DFT results

- HfLaNO2 (No. 24), C at the N position, 1 of 6 replaced: r2SCAN+D3(BJ)-ATM (remark: doubtful: it includes the strain energy of another functional's geometry) substitution energy 4.4 eV
- Ba2O6SrZn3 (No. 5): r²SCAN computed band gap 2.8 eV
- SrCa4S5 (C2/m), (100) surface, 11.6 Å film: r²SCAN electron affinity 2.8 eV
- CaPbS3Zn (No. 63): r²SCAN lattice constant a 3.939 Å, lattice constant b 13.26 Å, lattice constant c 10.77 Å, density 4.828 g/cm³, mean distance to the nearest neighbour 2.529 Å, mean distance from Pb to its 6 nearest neighbours 3.045 Å
- Co2Cr2Ta3V (No. 107): GGA-PBEsol density of states within about 0.4 eV of the Fermi level 0.980 states/eV per atom, shear modulus (Hill average) 68.67 GPa, Young's modulus (Hill average) 188.1 GPa, energy of mixing from Ta2CrCo and V2CrCo in the P4/mmm structure 25.11 meV/atom, Poisson's ratio (Hill average) 0.370, longitudinal speed of sound in a polycrystal 5.144 km/s
- Ba2Cd2Cu2S5 (No. 12), (100) slab, 13.2-Å-thick slab: r2SCAN+SOC (remark: doubtful: it includes the strain energy of another functional's geometry) surface energy 0.5 J/m2
- ThNiSi (I41md): SevenNet-0 (machine-learned potential) energy of formation -0.8 eV/atom
- Pt7Sr3Zn2 (No. 12): GGA-PBEsol density of states within about 0.4 eV of the Fermi level 0.462 states/eV per atom
- Au3Ga6Sr2 (No. 157), neutral interstitial Au, supercell size: 33 atoms: HSE density of states within about 0.4 eV of the Fermi level 0.339 states/eV per atom
- Hf2TiCrC4 (C2/m), (010) surface, 4.7 Å film: GGA-PBEsol density of states within about 0.2 eV of the Fermi level 0.482 states/eV per atom, largest spin moment on one atom 0.000 μB
- O6RuSr2Ti (No. 225): HSE computed band gap 0.0 eV
- ferroelectric LiO3Ta, Fe at the Li position, 1 of 8 replaced: LAK net spin moment of the cell 3 μB, largest spin moment on one atom 3.436 μB